{"formula": "F₇LiMgV", "sg": "C2", "case": "element: Li", "xc": "r2SCAN+U", "average binding energy of the Li atoms [eV atom⁻¹]": 5.45, "mean deinsertion voltage from the starting composition to the Li-free host [V]": 5.45, "Li-induced volumetric strain with respect to the empty framework [%]": -3.2, "energy of the fully Li-extracted structure relative to competing phases [meV/atom]": 89, "V_avg for complete Li removal [V]": 5.45}
{"formula": "Li2Mn(SO4)F2", "sg": "P-1", "case": "element: Li", "xc": "r2SCAN+U", "average binding energy of the Li atoms [eV atom⁻¹]": 4.96, "mean deinsertion voltage from the starting composition to the Li-free host [V]": 4.96, "Li-induced volumetric strain with respect to the empty framework [%]": 16.2, "energy of the fully Li-extracted structure relative to competing phases [meV/atom]": 141, "cathode specific energy vs. Li metal [Wh/kg]": 1310}
{"formula": "distorted inverse spinel lithium copper vanadate", "case": "element: Li", "xc": "r2SCAN+U", "average binding energy of the Li atoms [eV atom⁻¹]": 4.37, "mean deinsertion voltage from the starting composition to the Li-free host [V]": 4.37, "Li-induced volumetric strain with respect to the empty framework [%]": 8.8, "energy of the fully Li-extracted structure relative to competing phases [meV/atom]": 76, "V_avg for complete Li removal [V]": 4.37}
{"formula": "C₂LiMnO₆", "sg": "P2/c", "case": "element: Li", "xc": "r2SCAN+U", "average binding energy of the Li atoms [eV atom⁻¹]": 5.29, "mean deinsertion voltage from the starting composition to the Li-free host [V]": 5.29, "Li-induced volumetric strain with respect to the empty framework [%]": -4.4, "energy of the fully Li-extracted structure relative to competing phases [meV/atom]": 155, "V_avg for complete Li removal [V]": 5.29}
{"formula": "lithium cobalt vanadate (LiCoVO₄)", "sg": "Imma", "case": "element: Li", "xc": "r2SCAN+U", "average binding energy of the Li atoms [eV atom⁻¹]": 4.36, "mean deinsertion voltage from the starting composition to the Li-free host [V]": 4.36, "energy of the fully Li-extracted structure relative to competing phases [meV/atom]": 80, "V_avg for complete Li removal [V]": 4.36, "energy above hull (E_hull) of the Li-free host framework [meV/atom]": 80}
{"formula": "FFeLiO₄V", "sg": "P-1", "case": "element: Li", "xc": "r2SCAN+U", "average binding energy of the Li atoms [eV atom⁻¹]": 5.26, "mean deinsertion voltage from the starting composition to the Li-free host [V]": 5.26, "Li-induced volumetric strain with respect to the empty framework [%]": 7.1, "energy of the fully Li-extracted structure relative to competing phases [meV/atom]": 153, "V_avg for complete Li removal [V]": 5.26}
{"formula": "Ga₂LiRu", "sg": "Fm-3m", "case": "element: Li", "xc": "r2SCAN", "average binding energy of the Li atoms [eV atom⁻¹]": 0.99, "mean deinsertion voltage from the starting composition to the Li-free host [V]": 0.99, "Li-induced volumetric strain with respect to the empty framework [%]": 8.7, "energy of the fully Li-extracted structure relative to competing phases [meV/atom]": 296, "energy above hull (E_hull) of the Li-free host framework [meV/atom]": 296}
{"formula": "trirutile-type F₆FeLiMg", "sg": "P4₂nm", "case": "element: Li", "xc": "r2SCAN+U", "average binding energy of the Li atoms [eV atom⁻¹]": 6.82, "mean deinsertion voltage from the starting composition to the Li-free host [V]": 6.82, "Li-induced volumetric strain with respect to the empty framework [%]": -0.5, "energy of the fully Li-extracted structure relative to competing phases [meV/atom]": 44, "V_avg for complete Li removal [V]": 6.82}